crystal & theory & remark & result \\
\hline
a-Sb₇Se₁₃S₈₀ (at.%) & r2SCAN+rVV10 & a learned potential made the glass & volumetric mass density 2.628 g/cm3; tensile modulus 10.9 GPa; average nearest-neighbor bond length 2.186 Å; formation energy per atom (E_form) 0.0614 eV/atom \\
Ni₅₉Zr₁₆Al₇Si₁₈ metallic glass (at.%) & r2SCAN meta-GGA & a learned potential made the glass & volumetric mass density 7.269 g/cm3; average coordination number 11.9; average nearest-neighbor bond length 2.615 Å; formation energy per atom (E_form) -0.496 eV/atom \\
a-Ge₁₂Si₃₀Te₅₈ (at.%) & r2SCAN+rVV10 & a learned potential made the glass & volumetric mass density 4.502 g/cm3; tensile modulus 22.0 GPa; average coordination number 2.84; average nearest-neighbor bond length 2.544 Å; formation energy per atom (E_form) 0.0371 eV/atom \\
amorphous Fe68P17Ga15 & r2SCAN meta-GGA & a learned potential made the glass & volumetric mass density 7.228 g/cm3; average coordination number 11.9; average nearest-neighbor bond length 2.580 Å; formation energy per atom (E_form) -0.0992 eV/atom \\
amorphous La66Al29Si5 oxide & r2SCAN+rVV10 & a learned potential made the glass & volumetric mass density 5.426 g/cm3; tensile modulus 86.5 GPa; average coordination number of the cations 5.89; average nearest-neighbor bond length 2.317 Å; formation energy per atom (E_form) -3.56 eV/atom \\
a-Si₀.₆₁Ta₀.₃₄Al₀.₀₅O₁.₂₈N₀.₅₈ & a learned potential & - & volumetric mass density 4.428 g/cm3; number density 70.17 atoms/nm³; average coordination number of the cations 4.367 \\
amorphous Sb5Te65S30 & r2SCAN+rVV10 & a learned potential made the glass & volumetric mass density 5.032 g/cm3; tensile modulus 17.9 GPa; average coordination number 2.29; average nearest-neighbor bond length 2.665 Å; formation energy per atom (E_form) 0.0974 eV/atom \\
amorphous Si57Al30Ca13 oxide & r2SCAN+rVV10 & a learned potential made the glass & volumetric mass density 2.613 g/cm3; tensile modulus 76.8 GPa; average coordination number of the cations 4.39; average nearest-neighbor bond length 1.828 Å; formation energy per atom (E_form) -3.09 eV/atom \\
a-Ge₁₁Si₇As₂₃Se₅₉ (at.%) & r2SCAN+rVV10 & a learned potential made the glass & volumetric mass density 4.073 g/cm3; tensile modulus 13.4 GPa; average coordination number 2.60; average nearest-neighbor bond length 2.390 Å; formation energy per atom (E_form) -0.163 eV/atom \\
a-Si₀.₅₅Ca₀.₁₈Mg₀.₁₈Al₀.₀₉O₀.₆₁N₀.₆₆ & r2SCAN+rVV10 & a learned potential made the glass & volumetric mass density 2.948 g/cm3; tensile modulus 147 GPa; average coordination number of the cations 4.58; average nearest-neighbor bond length 1.977 Å; formation energy per atom (E_form) -2.10 eV/atom \\
a-HfO₂–Ta₂O₅–ZrO₂ (71.7 mol% HfO₂, 15.6 mol% Ta₂O₅, 12.7 mol% ZrO₂) & r2SCAN+rVV10 & a learned potential made the glass & volumetric mass density 8.626 g/cm3; tensile modulus 131 GPa; average coordination number of the cations 6.31; average nearest-neighbor bond length 2.079 Å; formation energy per atom (E_form) -3.52 eV/atom \\
a-HfO₂–SiO₂–Al₂O₃ (47.7 mol% HfO₂, 38.6 mol% SiO₂, 13.6 mol% Al₂O₃) & r2SCAN+rVV10 & a learned potential made the glass & volumetric mass density 5.510 g/cm3; tensile modulus 114 GPa; average coordination number of the cations 5.05; average nearest-neighbor bond length 1.912 Å; formation energy per atom (E_form) -3.31 eV/atom \\
a-Ge₃₂Si₂₄Te₄₄ (at.%) & r2SCAN+rVV10 & a learned potential made the glass & volumetric mass density 4.772 g/cm3; tensile modulus 32.8 GPa; average coordination number 3.12; average nearest-neighbor bond length 2.561 Å; formation energy per atom (E_form) 0.0741 eV/atom \\
a-HfO₂-SiO₂ (molar ratio 50:50) & r2SCAN+rVV10 & a learned potential made the glass & volumetric mass density 5.676 g/cm3; tensile modulus 102 GPa; average coordination number of the cations 5.04; average nearest-neighbor bond length 1.901 Å; formation energy per atom (E_form) -3.29 eV/atom \\
a-La₂O₃–ZrO₂–Al₂O₃ (63 mol% La₂O₃, 31.9 mol% ZrO₂, 5 mol% Al₂O₃) & r2SCAN+rVV10 & a learned potential made the glass & volumetric mass density 6.014 g/cm3; tensile modulus 87.3 GPa; average coordination number of the cations 6.42; average nearest-neighbor bond length 2.382 Å; formation energy per atom (E_form) -3.68 eV/atom \\
a-Ta₂O₅–SiO₂–TiO₂–HfO₂ (40.8 mol% Ta₂O₅, 26.8 mol% SiO₂, 22.5 mol% TiO₂, 9.9 mol% HfO₂) & r2SCAN+rVV10 & a learned potential made the glass & volumetric mass density 6.152 g/cm3; tensile modulus 93.6 GPa; average coordination number of the cations 5.30; average nearest-neighbor bond length 1.908 Å; formation energy per atom (E_form) -3.09 eV/atom \\
a-Ge₄₇Te₅S₄₈ (at.%) & r2SCAN+rVV10 & a learned potential made the glass & volumetric mass density 3.771 g/cm3; tensile modulus 32.6 GPa; average coordination number 2.92; average nearest-neighbor bond length 2.379 Å; formation energy per atom (E_form) -0.168 eV/atom \\
Fe₅₉Ni₂₈Nb₁₃ metallic glass (at.%) & r2SCAN meta-GGA & a learned potential made the glass & volumetric mass density 8.210 g/cm3; average coordination number 12.6; average nearest-neighbor bond length 2.610 Å; formation energy per atom (E_form) 0.0709 eV/atom \\
amorphous Si64Y36 oxide & r2SCAN+rVV10 & a learned potential made the glass & volumetric mass density 3.434 g/cm3; tensile modulus 85.3 GPa; average coordination number of the cations 4.91; average nearest-neighbor bond length 1.958 Å; formation energy per atom (E_form) -3.28 eV/atom \\
a-SiO₂–Al₂O₃–TiO₂ (64.4 mol% SiO₂, 13 mol% Al₂O₃, 22.6 mol% TiO₂) & r2SCAN+rVV10 & a learned potential made the glass & volumetric mass density 2.553 g/cm3; tensile modulus 73.1 GPa; average coordination number of the cations 4.17; average nearest-neighbor bond length 1.702 Å; formation energy per atom (E_form) -3.05 eV/atom \\
a-Ge₁₇As₂₃Sb₁₉Te₄₁ (at.%) & r2SCAN+rVV10 & a learned potential made the glass & volumetric mass density 5.567 g/cm3; tensile modulus 26.1 GPa; average coordination number 2.83; average nearest-neighbor bond length 2.698 Å; formation energy per atom (E_form) 0.0594 eV/atom \\
a-HfO₂–Y₂O₃–Al₂O₃ (56.1 mol% HfO₂, 23.7 mol% Y₂O₃, 20.1 mol% Al₂O₃) & r2SCAN+rVV10 & a learned potential made the glass & volumetric mass density 6.549 g/cm3; tensile modulus 135 GPa; average coordination number of the cations 5.87; average nearest-neighbor bond length 2.116 Å; formation energy per atom (E_form) -3.65 eV/atom \\
amorphous Ge49Te33Se18 & r2SCAN+rVV10 & a learned potential made the glass & volumetric mass density 5.272 g/cm3; tensile modulus 29.6 GPa; average coordination number 3.01; average nearest-neighbor bond length 2.634 Å; formation energy per atom (E_form) 0.00218 eV/atom \\
amorphous Co71B23Mo6 & r2SCAN meta-GGA & a learned potential made the glass & volumetric mass density 8.432 g/cm3; average coordination number 12.1; average nearest-neighbor bond length 2.409 Å; formation energy per atom (E_form) 0.0368 eV/atom \\
a-Ge₂₅Se₆₁S₁₄ (at.%) & r2SCAN+rVV10 & a learned potential made the glass & volumetric mass density 3.825 g/cm3; tensile modulus 13.1 GPa; average coordination number 2.50; average nearest-neighbor bond length 2.343 Å; formation energy per atom (E_form) -0.152 eV/atom \\
a-Ta₂O₅–HfO₂ (69.5 mol% Ta₂O₅, 30.5 mol% HfO₂) & r2SCAN+rVV10 & a learned potential made the glass & volumetric mass density 7.831 g/cm3; tensile modulus 101 GPa; average coordination number of the cations 5.76; average nearest-neighbor bond length 1.987 Å; formation energy per atom (E_form) -3.13 eV/atom \\
a-Si₀.₉₃Zr₀.₀₇O₀.₅₃N₀.₉₈ & r2SCAN+rVV10 & a learned potential made the glass & volumetric mass density 3.122 g/cm3; tensile modulus 190 GPa; average coordination number of the cations 4.13; average nearest-neighbor bond length 1.756 Å; formation energy per atom (E_form) -1.69 eV/atom \\
a-Ge₄₀Se₄₆S₁₄ (at.%) & r2SCAN+rVV10 & a learned potential made the glass & volumetric mass density 4.138 g/cm3; tensile modulus 22.0 GPa; average coordination number 2.77; average nearest-neighbor bond length 2.376 Å; formation energy per atom (E_form) -0.195 eV/atom \\
a-SnO₂–SiO₂–WO₃–In₂O₃ (76.7 mol% SnO₂, 11.4 mol% SiO₂, 8.3 mol% WO₃, 3.6 mol% In₂O₃) & r2SCAN+rVV10 & a learned potential made the glass & volumetric mass density 6.095 g/cm3; tensile modulus 112 GPa; average coordination number of the cations 5.52; average nearest-neighbor bond length 2.018 Å; formation energy per atom (E_form) -1.89 eV/atom \\
amorphous Hf45Y30Al25 oxide & r2SCAN+rVV10 & a learned potential made the glass & volumetric mass density 6.912 g/cm3; tensile modulus 132 GPa; average coordination number of the cations 6.04; average nearest-neighbor bond length 2.118 Å; formation energy per atom (E_form) -3.66 eV/atom \\
a-In₁₈Sb₄₂Te₄₀ (at.%) & r2SCAN+rVV10 & a learned potential made the glass & volumetric mass density 6.084 g/cm3; tensile modulus 29.0 GPa; average coordination number 3.07; average nearest-neighbor bond length 2.917 Å; formation energy per atom (E_form) -0.0679 eV/atom \\
a-In₂O₃-Ga₂O₃-SnO₂ (molar ratio 53.8:17.1:29.1) & r2SCAN+rVV10 & a learned potential made the glass & volumetric mass density 6.564 g/cm3; tensile modulus 112 GPa; average coordination number of the cations 5.50; average nearest-neighbor bond length 2.098 Å; formation energy per atom (E_form) -1.82 eV/atom \\